DFT results

Compound & Space group & Case & Theory & Remark & Result & measured \\
\hline
Mn$_3$N(001) slab & I4/mmm & - & RPBE & - & E$_{ads}$(H) from RPBE -0.06 eV; OH adsorption energy (RPBE) 0.39 eV; RPBE adsorption energy of H relative to that of OH -0.45 eV & - \\
La$_3$GeTe$_2$ & Immm & - & r2SCAN+D4 & - & cell volume per atom 33.0 Å^3/atom & - \\
IrSiTe & Fdd2 & - & r2SCAN+rVV10 & - & shear elastic modulus 96 GPa; modulus of elasticity 238 GPa & - \\
Si$_{24}$O$_{48}$(O$_2$) & P4/mmm & - & r²SCAN & - & formation energy -2.92 eV per atom & - \\
Rh$_3$Au$_3$Zn$_4$ & Pmma & - & r²SCAN & - & magnetic moment 0.00 μB/atom & - \\
Ca$_2$AsN$_3$ & Cmc2$_1$ & - & r²SCAN & - & density ρ 3.62 g/cm³; energy above the convex hull of competing phases 24 meV per atom; atomisation energy per atom 4.35 eV per atom & - \\
Ti$_2$O$_3$F$_2$ & Cmmm & - & r2SCAN+rVV10 & - & cell volume per atom 12.6 Å^3/atom & - \\
Pt4Br7F9 & P1 & (100) surface & r2SCAN+rVV10 & from the mean of two unlike faces & VBM depth below vacuum (semi-local functional) 7.95 eV; electron affinity at the semilocal level 6.46 eV & - \\
Sr$_{11}$PdTa$_8$O$_{32}$ & P2 & - & HSE06 & - & calculated band gap including spin-orbit coupling 3.27 eV; density ρ 6.40 g/cm³; energy above the convex hull of competing phases 95 meV per atom & - \\
GdWO$_4$Cl & C2/m & - & r²SCAN & - & density ρ 5.83 g/cm³; energy above the convex hull of competing phases -17 meV per atom; atomisation energy per atom 6.33 eV per atom & - \\
AlOsNF$_6$ & C2/m & - & r2SCAN+rVV10 & - & magnetic moment 0.00 μB/atom & - \\
3R-niobium disulphide & R3m & - & r2SCAN+D4 & - & density ρ 4.36 g/cm³; energy above the convex hull of competing phases -2 meV per atom & density = 4.4 g/cm³ (rhombohedral, 298 K) \\